Q: What does r2SCAN give for SiO2 [P3_121] (α-quartz structure, in shear on (01-11) along [-12-1-3], other stresses relaxed) (remark: the indices depend on the axes' setting, which may be turned 180° about c from the usual one)?
A: The elastic strain energy per atom at a shear strain of 1.4% is 0.3 meV/atom, the elastic strain energy per atom at a shear strain of 3.5% is 1.7 meV/atom, the elastic strain energy per atom at a shear strain of 7% is 6.4 meV/atom, the elastic strain energy per atom at a shear strain of 10.5% is 14.1 meV/atom, the elastic strain energy per atom at a shear strain of 14% is 24.6 meV/atom and the elastic strain energy per atom at a shear strain of 17.5% is 38.1 meV/atom.

Q: What does r2SCAN give for GaAs [F-43m] (in shear on (111) along [-1-12], other stresses relaxed)?
A: The elastic strain energy per atom at a shear strain of 1.4% is 0.6 meV/atom, the elastic strain energy per atom at a shear strain of 3.5% is 3.5 meV/atom, the elastic strain energy per atom at a shear strain of 7% is 14.6 meV/atom, the elastic strain energy per atom at a shear strain of 10.5% is 33.3 meV/atom, the elastic strain energy per atom at a shear strain of 14% is 60.3 meV/atom and the elastic strain energy per atom at a shear strain of 17.5% is 95.4 meV/atom.

Q: What does r2SCAN give for TaN [P-6m2] (WC-type structure, in uniaxial strain normal to (11-20), lateral lattice held)?
A: The strain energy at 18% tensile strain is 503.2 meV/atom, the strain energy at 21% tensile strain is 641.8 meV/atom, the strain energy at 24% tensile strain is 785.5 meV/atom, the strain energy at 27% tensile strain is 931.4 meV/atom, the strain energy at 30% tensile strain is 1077.2 meV/atom and the strain energy at 33% tensile strain is 1220.8 meV/atom.

Task: estimate the r2SCAN result for InP [F-43m] (in tension along [111], other stresses relaxed).
Answer: strain energy at 1% tensile strain 0.9 meV/atom, strain energy at 2.5% tensile strain 5.6 meV/atom, strain energy at 5% tensile strain 22.0 meV/atom, strain energy at 7.5% tensile strain 48.3 meV/atom, strain energy at 10% tensile strain 83.3 meV/atom and strain energy at 12.5% tensile strain 125.3 meV/atom

Q: What does r2SCAN give for Al [Fm-3m] (in uniaxial strain normal to (110), lateral lattice held) (remark: past the first instability in r2SCAN)?
A: The strain energy at 18% tensile strain is 137.4 meV/atom, the strain energy at 21% tensile strain is 171.7 meV/atom, the strain energy at 24% tensile strain is 206.9 meV/atom, the strain energy at 27% tensile strain is 242.4 meV/atom, the strain energy at 30% tensile strain is 278.1 meV/atom and the strain energy at 33% tensile strain is 313.6 meV/atom.

Q: What does r2SCAN give for TiN [Fm-3m] (in biaxial tension in (111), equal strains in the plane, free along its normal) (remark: past the first instability in r2SCAN)?
A: The strain energy at 20% biaxial strain is 942.7 meV/atom.

Q: What does r2SCAN give for a periodically ordered alloy containing 1 In_Si per 16 Si lattice sites in Si [Fd-3m] (neutral Si15In cell of symmetry F-43m, in shear on (111) along [11-2], other stresses relaxed)?
A: The elastic strain energy per atom at a shear strain of 42% is 312.0 meV/atom.

Task: estimate the r2SCAN result for CaF2 [Fm-3m] (fluorite-type structure, in tension along [110], other stresses relaxed).
Answer: strain energy at 1% tensile strain 0.4 meV/atom, strain energy at 2.5% tensile strain 2.6 meV/atom, strain energy at 5% tensile strain 10.0 meV/atom, strain energy at 7.5% tensile strain 21.6 meV/atom and strain energy at 10% tensile strain 36.8 meV/atom

Task: estimate the r2SCAN result for GaP [F-43m] (in tension along [100], other stresses relaxed).
Answer: strain energy at 15% tensile strain 155.0 meV/atom, strain energy at 17.5% tensile strain 209.8 meV/atom, strain energy at 20% tensile strain 271.8 meV/atom, strain energy at 22.5% tensile strain 340.0 meV/atom, strain energy at 25% tensile strain 413.6 meV/atom and strain energy at 27.5% tensile strain 491.0 meV/atom

Q: What does r2SCAN give for Mo [Im-3m] (in biaxial tension in (111), equal strains in the plane, free along its normal) (remark: past the first instability in r2SCAN)?
A: The strain energy at 18% biaxial strain is 956.2 meV/atom, the strain energy at 20% biaxial strain is 1119.8 meV/atom, the strain energy at 22% biaxial strain is 1284.2 meV/atom and the strain energy at 24% biaxial strain is 1447.9 meV/atom.

Task: estimate the r2SCAN result for Al2O3 [R-3c] (corundum-type structure, in hydrostatic tension) (remark: past the first instability in r2SCAN).
Answer: deformation energy at mean linear strain ε_m = 10% 461.9 meV/atom, deformation energy at mean linear strain ε_m = 11% 543.4 meV/atom, deformation energy at mean linear strain ε_m = 12% 628.0 meV/atom, deformation energy at mean linear strain ε_m = 13% 713.6 meV/atom and deformation energy at mean linear strain ε_m = 14% 798.5 meV/atom

Task: estimate the r2SCAN result for Ga2O3 [C2/m] (β-gallia-type structure, axes b < c < a, β = 104°, in biaxial tension in (010), equal strains in the plane, free along its normal) (remark: past the first instability in r2SCAN).
Answer: strain energy at 8% biaxial strain 136.0 meV/atom, strain energy at 8.5% biaxial strain 151.5 meV/atom, strain energy at 9% biaxial strain 167.1 meV/atom, strain energy at 10% biaxial strain 198.9 meV/atom, strain energy at 11% biaxial strain 230.2 meV/atom and strain energy at 12% biaxial strain 262.1 meV/atom